Q: What does rev-vdW-DF2//r2SCAN+rVV10 give for the etch step (*O)2(*S)SiF + HF(g) + HF(g) → (*O)(*S)SiF2 + *OH + HF(g) (HF breaking the Si-O back bond, with a second HF as the proton's relay; S in place of one of the site's O neighbours) on OH-covered SiO2 (101) surface (α-cristobalite model) with 4.9 (Si-O)3Si-OH groups per nm² (cell area 1.63 nm²) (remark: not checked against measurements)?
A: The E_coads of both molecules before reaction (negative if bound) is -1.24 eV, the reaction energy from the separated reactants to the separated products is 0.19 eV, the energy of the separated products relative to the separated reactants, at the most favourable site found is -0.26 eV and the ΔE_rxn (separated reactants → adsorbed products, before desorption) is -0.40 eV.